Computed values

## hydrolytic Si–O bond cleavage in the zirconium silicate cluster SiF3-OZr(OH)3 with aqueous H3O⁺ as the acid, 3 additional explicit H₂O, etchant at 1 mol L⁻¹, associative reaction path
ωB97M-V/SMD//B3LYP-D4 results
remark: this method missed its lab check; includes the metal's uptake of water; the metal may hold too few waters; forms with a further bridge, which can be much lower, were left out
Gibbs energy ΔG of the post-reactive complex relative to the reactants at infinite separation (25 °C): -38.4 kJ mol⁻¹

## Si–N bond cleavage by F⁻ in the silicon nitride cluster model Si(OH)3-NHSi(NH2)3 in aqueous solution, 3 additional explicit H₂O, etchant at 1 mol L⁻¹, associative reaction path
ωB97M-V/SMD//B3LYP-D4 results
remark: this method missed its lab check
Gibbs energy ΔG of the post-reactive complex relative to the reactants at infinite separation (25 °C): 2.3 kJ mol⁻¹

## aqueous-phase scission of the vanadium–oxygen bond in VO(OH)2-OVO(OH)2 (a molecular model for V2O5) by HF, 3 extra explicit H2O, [etchant] = 1 M, incoming ligand coordinates to the metal first
r²SCAN-D4/SMD//B3LYP-D4 results
remark: this method missed its lab check; includes the metal's uptake of water; the metal may hold too few waters; forms with a further bridge, which can be much lower, were left out
Gibbs energy ΔG of the post-reactive complex relative to the reactants at infinite separation (25 °C): 39.2 kJ mol⁻¹

## aqueous-phase scission of the silicon–oxygen bond in Si(OH)2F-OSi(OH)3 (a molecular model for SiO2) by H3PO4, no additional explicit H2O molecules, 1 mol/L etchant, associative route
r²SCAN-D4/SMD//B3LYP-D4 results
remark: this method missed its lab check
Gibbs energy ΔG of the post-reactive complex relative to the reactants at infinite separation (25 °C): 11.8 kJ mol⁻¹

## the aqueous cleavage of the Si-Si bond of SiH(OH)2-SiH3 (a cluster model of silicon) by water (helped by NH3), 3 further explicit waters, etchant at 1 mol/L, associative path
PBE0-D3(BJ)/SMD//B3LYP-D4 results
remark: this method missed its lab check
Gibbs energy ΔG of the post-reactive complex relative to the reactants at infinite separation (25 °C): -90.5 kJ mol⁻¹

## Si–Si bond-breaking reaction of OH⁻ with Si(OH)3-Si(OH)3, a cluster model for silicon, in water, 3 additional explicit H₂O, etchant at 1 mol L⁻¹, associative reaction path
PBE0-D3(BJ)/SMD//B3LYP-D4 results
remark: this method missed its lab check
Gibbs energy ΔG of the post-reactive complex relative to the reactants at infinite separation (25 °C): -148.1 kJ mol⁻¹

## the aqueous cleavage of the Si-H bond of SiH(NH2)2-H (a cluster model of hydrogen-rich nitride or polysilazane) by HF, 3 further explicit waters, etchant at 1 mol/L, associative path
LC-ωPBE-D3(BJ)/SMD//B3LYP-D4 results
remark: this method missed its lab check
Gibbs energy ΔG of the post-reactive complex relative to the reactants at infinite separation (25 °C): -156.7 kJ mol⁻¹

## reaction of the OH⁻ anion with Si(GeH3)(OH)2–GeH3 (model compound for SiGe) that cleaves the Si–Ge linkage in water, 6 additional explicit H₂O, etchant at 1 mol L⁻¹, associative reaction path
LC-ωPBE-D3(BJ)/SMD//B3LYP-D4 results
remark: this method missed its lab check
Gibbs energy ΔG of the post-reactive complex relative to the reactants at infinite separation (25 °C): -106.9 kJ mol⁻¹